Calculated properties

PET-OMat-S (machine-learned potential) run on monoclinic Nb₆C₅ finished: formation energy = -0.6 eV/atom
SevenNet-0 (machine-learned potential) run on Sr₂NbRuO₆ [P4/mcc] finished: formation energy = -2.4 eV/atom
rev-vdW-DF2 run on Al₂PBr [P6̄m2] finished: formation energy = -0.3 eV/atom
DFT-PBE run on Ba₇CaSn₈O₂₄ [Pm3̄m] finished: formation energy = -2.1 eV/atom
PET-OMat-S (machine-learned potential) run on RhCo₂CuAl₂ [P4̄m2] finished: formation energy = 0.1 eV/atom
SCAN run on TaVCN [P6̄] (remark: doubtful: it includes the strain energy of another functional's geometry) finished: formation energy = -0.6 eV/atom
PW91 run on η-Cu2In [P63/mmc] finished: formation energy = 0.1 eV/atom; vs measured: formation enthalpy -24 kJ/mol, or -0.0829 eV/atom (η)
DFT (LDA) run on Ga₂Al₂N₃P [Pmm2] finished: formation energy = -0.9 eV/atom